DFT results

isolated neutral Sr–Sr atom pair, most stable electronic state found within the spin-unrestricted approach by scalar-relativistic LDA (remark: unlike r2SCAN's) → Nα − Nβ at R = 0.3 Å 2, Nα − Nβ at R = 0.9 Å 0.00, Nα − Nβ at R = 1.1 Å 0.00, Nα − Nβ at R = 1.2 Å 2, Nα − Nβ at R = 1.3 Å 2, Nα − Nβ at R = 1.4 Å 2
Al-terminated θ-CuAl2(110) / 4 atomic planes of rock-salt TiN(001) / Al-terminated θ-CuAl2(110) junction, stacking sequence from the bottom, 5:12:5 surface-cell match, coherency strain at most 2.8%, relative azimuthal rotation of close-packed rows between neighbours 16° then 16° by PBEsol + Landauer transport (remark: the same calculation in r2SCAN missed its lab check on sharp joins of pure metals; an idealized interface; may not be converged; a lower structure may exist) → areal resistance 3.00 fΩ m², 1 − T̄ (T̄ = mean electron transmission probability) 73.4 %, Landauer conductance per unit cross-sectional area 0.2450 ×10¹⁵ S/m²
wurtzite AlN with In on 41.7% of the cation sites, stress-free, one quasi-random Al28In20N48 cell, single domain by DFT-PBEsol (remark: the same calculation in r2SCAN+rVV10 missed its lab check) → piezoelectric coefficient d33 6.1 pm/V, piezoelectric coefficient d31 -2.9 pm/V, piezoelectric coefficient d15 -5.3 pm/V, thin-film piezoelectric coefficient d33,f along c, substrate-clamped 4.20 pm/V
clean Si(001)-(2×1) with one top-layer Sb neighbour that is not bonded to the reaction site, at the nearest like site, reaction AsH3(g) → AsH2* + H* (dissociative adsorption) at the two atoms of one dimer (bare Si and bare Si), A = 2.36 nm² per surface cell by r2SCAN+rVV10 → d(As–Si) at the TS (bond formed) 2.40 Å, d(H–Si) at the TS (bond formed) 2.19 Å, d(As–H) at the TS (bond cleaved) 1.63 Å, lower bound on the imaginary frequency of the transition state 830 1/cm